DFT results

A substitutional vanadium impurity at the Si site (site 2 of 2) in ordered Hf$_{0.5}$Zr$_{0.5}$SiO$_{4}$ (No. 8) (doped with 12.5% vanadium) was studied in PBEsol, where its net μ$_{spin}$ per cell equals 1 μ_B and its largest local spin magnetic moment μ$_{spin}$ equals 0.662 μ_B. Within PBE+D3(BJ), ordered Cd$_{0.5}$Zn$_{0.5}$O (No. 65) is found to have a mean atomic volume of 15 Å³/atom. Within PBEsol, a two-dimensional structure of gallium mononitride is found to have a CBM depth below vacuum of 3.1 eV. In the lab, FeTaO4 (P42/mnm) shows an ordered moment of 2.96 μB (for Fe, 77 K). iron orthotantalate (No. 12) was studied in PBE, where its largest local spin magnetic moment μ$_{spin}$ equals 4.012 μ_B. Within MACE-MPA-0 (machine-learned potential), the point defect Cd$_\text{Ga}$ in Al2 Ga3 In1 Sb6 (No. 157) (substitution level 1/9) is found to have an energy of substitution of 0.3 eV. Within LDA, the point defect Co$_\text{Ti}$ (site 2 of 2) in Nb1 O8 Ti2 V1 (No. 1) (substitution level 1/6) is found to have an energy of substitution of 5.9 eV. a (100)-oriented ordered Mg$_{0.8}$Zn$_{0.2}$O surface (No. 12) (8.6 Å thick) was studied in PBEsol, where its VBM depth below vacuum equals 4.4 eV. Si6Ge3CSn2 (Cm) was studied in r2SCAN, where its average distance from Ge to its 4 nearest neighbors equals 2.377 angstrom and its average distance from C to its 4 nearest neighbors equals 2.109 angstrom.